Simulation summary

formula  space group  method  result
Hf₄IrAs  P4/mcc  r2SCAN  abs(CQ) for As 120 MHz; highest NQR transition frequency for As 59.9 MHz
LiBaBiS3  Pnma  r2SCAN  abs(CQ) for Ba 7.70 MHz; highest NQR transition frequency for Ba 3.85 MHz; electric field gradient Vzz at Bi 3.30 ×10²¹ V/m²; asymmetry parameter of the electric field gradient at Bi 0.98; abs(CQ) for Bi 33.7 MHz; highest NQR transition frequency for Bi 5.15 MHz
CaMgAu2Zn2  P-3m1  r2SCAN  abs(CQ) for Mg 1.91 MHz; highest NQR transition frequency for Mg 0.574 MHz; electric field gradient Vzz at Zn 6.93 ×10²¹ V/m²; asymmetry parameter of the electric field gradient at Zn 0.00; abs(CQ) for Zn 20.4 MHz; highest NQR transition frequency for Zn 6.13 MHz
BaMgIrIn2  P4/mmm  r2SCAN  abs(CQ) for Mg 22.9 MHz; highest NQR transition frequency for Mg 6.88 MHz; electric field gradient Vzz at In -34.9 ×10²¹ V/m²; asymmetry parameter of the electric field gradient at In 0.31; abs(CQ) for In 651 MHz; highest NQR transition frequency for In 108 MHz